Ti4Ni15Sb (P4/m); r2SCAN; V/N: 11.6 Å³ per atom
orthorhombic Ac2AlP3 (Pnma, #62); HSE06; computed bandgap: 0.42 eV
cubic In16N15 (I-43m, #217), treated as non-magnetic; r2SCAN; formation energy from the elements: -0.03 eV per atom
TlBi2 (P6/mmm), (11-22) surface; r2SCAN+rVV10; surface energy σ: 0.47 J m-2
monoclinic AgInSi2O6(110) slab (C2/c, #15); r2SCAN; surface energy σ: 0.98 J m-2
LiTlCa2O4 (I4/mmm); r2SCAN+rVV10; formation energy from the elements: -2.27 eV per atom
CrB-type HfAl (Cmcm, #63); r2SCAN; volumetric mass density: 9.09 g/cm3; energy relative to competing phases: 20 meV atom⁻¹; cohesion energy: 5.43 eV per atom; density of states at the Fermi level: 0.51 per eV per atom; vs measured: density 8.97 g/cm³ (Bf type, powder, directly measured density)
orthorhombic CuZn2AlS4 (Pmn2_1, #31); HSE06; computed smallest valence-to-conduction band separation at the same k-point: 3.16 eV; volumetric mass density: 3.75 g/cm3; energy relative to competing phases: 4 meV atom⁻¹
monoclinic LiBi3O3SICl (P2_1/m, #11); r2SCAN+rVV10; K0: 40 GPa
orthorhombic CsZr12Si12Te7Se5I (Amm2, #38); r2SCAN+rVV10; shear elastic modulus: 37 GPa; E-modulus: 89 GPa
tetragonal Rb8Hg4AlVSi2Te16 (P-42m, #111); r2SCAN+rVV10; volumetric mass density: 5.51 g/cm3; energy relative to competing phases: 43 meV atom⁻¹; cohesion energy: 2.81 eV per atom
orthorhombic bismuth triborate; a calculation of effective masses (r2SCAN on HSE06's structure, without spin-orbit coupling); energy separation between the CBM and the opposite-spin conduction band edge: 0.00 eV; energy separation to the next conduction band at the CBM: 0.24 eV; closest approach in energy of the top valence band to the next lower band around the VBM: 0.00 eV; smallest principal effective mass of holes: 1.14 m_0; abs(Ev↑ − Ev↓): 0.00 eV; splitting between the top two valence bands at the VBM: 0.01 eV
monoclinic La3InHf5Se3S10(001) slab (C2/m, #12); r2SCAN; work function Φ: 3.60 eV
orthorhombic Ir2Ga2Sn (Pcca, #54); r2SCAN; V/N: 16.6 Å³ per atom
tetragonal Zr5In12Sn3(132) slab (I4/m, #87); LDA; work function Φ: 4.25 eV
LaCdSb2 (P4/nmm), (112) surface; r2SCAN+rVV10; surface energy σ: 0.53 J m-2
tetragonal Ir4Ge5(112) slab (P-4c2, #116); r2SCAN; adsorption energy of the undissociated H2O molecule with the r²SCAN meta-GGA: -0.71 eV
SrCa2O3 (P-3m1); a search for surface states (r2SCAN); computed in-gap extent of unoccupied surface states below the bulk CBM: 0.55 eV; computed in-gap extent of occupied surface states above the bulk VBM: 0.15 eV; computed energy range of the band gap covered by surface states: 0.70 eV
rhombohedral ordered In0.5Al0.5O (R-3m, #166); r2SCANh; magnetic moment per atom: 0.00 Bohr magnetons per atom
monoclinic LaBi6SbS12 (P2_1/m, #11); r2SCAN+rVV10; V/N: 24.8 Å³ per atom
rhombohedral SrPbYTaO6 (R3, #146); r2SCAN; shear elastic modulus: 58 GPa; E-modulus: 150 GPa
orthorhombic AgMnAsO4 (Pnma, #62); r2SCAN+U+rVV10; K0: 108 GPa
orthorhombic Sc3CO2 (Fddd, #70); r2SCAN; formation energy from the elements: -2.56 eV per atom
orthorhombic TlAl3N4 (Pmn2_1, #31); r2SCAN; volumetric mass density: 5.99 g/cm3; cohesion energy: 4.97 eV per atom
Ta3In2C2 (P-3m1); r2SCAN; V/N: 15.6 Å³ per atom
monoclinic rhodium vanadate (P2_1, #4); r2SCAN+U; shear elastic modulus: 89 GPa; E-modulus: 234 GPa
orthorhombic Hf4InGaN2(012) slab (Pmmn, #59); r2SCAN; surface energy σ: 1.68 J m-2
SnTe3 (P21), (010) surface; r2SCAN; surface energy σ: 0.17 J m-2
Rb2CdSn2S4 (Iba2); r2SCAN; volumetric mass density: 3.81 g/cm3; energy relative to competing phases: 56 meV atom⁻¹; cohesion energy: 3.19 eV per atom
tetragonal CsRu2As2 (I4/mmm, #139); r2SCAN; volumetric mass density: 6.61 g/cm3; energy relative to competing phases: -77 meV atom⁻¹; cohesion energy: 4.30 eV per atom; density of states at the Fermi level: 0.56 per eV per atom
rhombohedral BC2N (R3m, #160); r2SCAN+rVV10; magnetic moment per atom: 0.00 Bohr magnetons per atom
hexagonal MgPtAu3ScO6 (P6_322, #182); r2SCAN; magnetic moment per atom: 0.00 Bohr magnetons per atom